[r2SCAN+rVV10] Rb2AgTaS4 (Fddd): band centre from the valence band top (filled shells, S 3p) = -2.02 eV
[r2SCAN+rVV10] Ba2GePo2S2 (P21/m): quadrupole coupling size (S) = 21.6 MHz, highest NQR line (S) = 10.8 MHz
[r2SCAN+rVV10] K2MnSnTe4 (I-42m): mean electron mass = 0.44 electron masses
[r2SCAN] Ca2Pt7AlAs3 (I-4m2): permittivity at 633 nm (ε1) = -2.3, permittivity at 633 nm (ε2) = 23
[r2SCAN+rVV10] C3H2F3N (P212121): electron mass (along c) = 1.2 m_e, electron mass (along b) = 13 m_e, electron mass (along a) = 14 m_e
[r2SCAN] Ca12MgZn5 (Immm): mean Bader basin volume (Ca) = 20.8 Å³, mean Bader basin volume (Mg) = 73.5 Å³, mean Bader basin volume (Zn) = 50.8 Å³
[r2SCAN] La8Co3Rh2 (C2/m): volume = 29.1 Å³ per atom
[r2SCAN] ErCr2Si2 (I4/mmm): interband ε2 (0.5 eV) = 8.1, interband ε2 (0.75 eV) = 27, interband ε2 (1 eV) = 24, interband ε2 (1.25 eV) = 18, interband ε2 (1.5 eV) = 12, interband ε2 (2 eV) = 28
[r2SCAN] NaLiUSe3 (C2/m): nearest neighbours (Li–Se) = 2.78 Å, nearest neighbours (U–Se) = 2.82 Å, nearest neighbours (Na–Se) = 2.99 Å
[r2SCAN] CsRb3Hg2Sn2 (Pm): energy of formation = -0.33 eV per atom
[r2SCAN] Bi4(Te2O10)(IO3)2Cl2 (Cc): mean Bader basin volume (Bi) = 18.2 Å³, mean Bader basin volume (Te) = 8.6 Å³, mean Bader basin volume (I) = 18.0 Å³, mean Bader basin volume (Cl) = 29.7 Å³, mean Bader basin volume (O) = 15.1 Å³
[r2SCAN+rVV10] C2H10F7N2Ta (C2/c): energy above hull = 0.0 meV/atom, cohesive energy = 4.37 eV/atom, density = 3.11 g/cm³, formation energy with spin-orbit coupling = -1.514 eV/atom
[r2SCAN] Sc8FeAl2 (C2/m): energy of formation = -0.15 eV per atom
[r2SCAN + SOC] ZnGeF6 (P-31c): valence spin splitting = 0.00 meV, valence spin splitting coefficient α = 0.00 eV Å, conduction spin splitting = 0.00 meV, conduction spin splitting coefficient α = 0.00 eV Å
[r2SCAN] ScNi4 (C2/m): states at the Fermi level = 0.80 per eV per atom
[r2SCAN] Na2YPuO4 (P2/m): mean electron mass = 11.00 electron masses
[r2SCAN] ZrRuC (P-62m): states at the Fermi level per eV per atom of its element (Zr 4d) = 0.44, states at the Fermi level per eV per atom of its element (Ru 4d) = 0.68, states at the Fermi level per eV per atom of its element (C 2p) = 0.14
[r2SCAN] BaLaCu10 (Pmmm): electrons per atom (filled shells, Cu 3d) = 9.8, band centre from the Fermi level (filled shells, Cu 3d) = -3.12 eV
[r2SCAN+rVV10] Tl2MgSnCl6 (P21/c): electrons per atom (filled shells, Tl 6s) = 2.0, band centre from the valence band top (filled shells, Tl 6s) = -3.39 eV, electrons per atom (filled shells, Tl 6p) = 0.7, electrons per atom (filled shells, Sn 5s) = 1.9, band centre from the valence band top (filled shells, Sn 5s) = -4.29 eV, electrons per atom (filled shells, Sn 5p) = 1.3
[HSE06] W2TeSeS2 (P3m1): calculated band gap = 0.21 eV
[r2SCAN] Ti5WMn6 (Cmmm): nearest neighbours (W–Mn) = 2.56 Å, nearest neighbours (Ti–Mn) = 2.57 Å
[r2SCAN] NbV2Pd6 (C2/m): mean Bader charge (Nb) = 1.48 e, mean Bader charge (V) = 1.22 e, mean Bader charge (Pd) = -0.65 e
[r2SCAN] CaAl9ZrO15(BO3) (P63/m): bulk over shear modulus = 1.68, longitudinal sound speed = 9.89 km/s, transverse sound speed = 5.70 km/s, mean sound speed = 6.33 km/s, Debye temperature = 897 K, minimum lattice thermal conductivity = 2.7 W/(m K)
[r2SCAN+rVV10] PbGeS3 (P21/c): energy of formation = -0.55 eV per atom